Computed values

Compound & Theory & Remark & Result \\
\hline
a-HfO2/Nb3Co interface & r²SCAN & a learned potential made the glass & work function Φ of the detached electrode 3.871 eV; rigid work of separation 3.015 J/m2 \\
crystalline HfN on amorphous Al2O3 with 2 O/nm² between them & r²SCAN & a learned potential made the glass & work function Φ of the detached electrode 4.664 eV; rigid work of separation 3.927 J/m2 \\
crystalline TiC on amorphous ZrO2 & r²SCAN & a learned potential made the glass & work function Φ of the detached electrode 4.322 eV; rigid work of separation 1.879 J/m2 \\
crystalline Os on amorphous ZrO2 with 4.5 O/nm² between them & r²SCAN & a learned potential made the glass & work function Φ of the detached electrode 5.940 eV; rigid work of separation 1.855 J/m2 \\
a-ZrO2/crystalline Pd interface, with 2 O/nm² at the interface & r²SCAN & a learned potential made the glass & work function Φ of the detached electrode 5.946 eV; rigid work of separation 1.958 J/m2 \\
a-HfO2/largely disordered ReY interface & r²SCAN & a learned potential made the glass & work function Φ of the detached electrode 2.940 eV; rigid work of separation 4.251 J/m2 \\
a-ZrO2/crystalline NiRe interface, with 2 O/nm² at the interface & r²SCAN & a learned potential made the glass & work function Φ of the detached electrode 5.318 eV; rigid work of separation 2.311 J/m2 \\
a-HfO2/Ni3Hf interface & r²SCAN & a learned potential made the glass & work function Φ of the detached electrode 3.964 eV; rigid work of separation 2.757 J/m2 \\
a-HfO2/largely disordered Ni3Zr interface & r²SCAN & a learned potential made the glass & work function Φ of the detached electrode 3.559 eV; rigid work of separation 3.374 J/m2 \\
a-Al2O3/HfOs interface & r²SCAN & a learned potential made the glass & work function Φ of the detached electrode 3.439 eV; rigid work of separation 3.639 J/m2 \\
a-Al2O3/La3Pt interface & r²SCAN & a learned potential made the glass & work function Φ of the detached electrode 2.662 eV \\
a-HfO2/NiSc interface & r²SCAN & a learned potential made the glass & work function Φ of the detached electrode 3.106 eV; rigid work of separation 3.586 J/m2 \\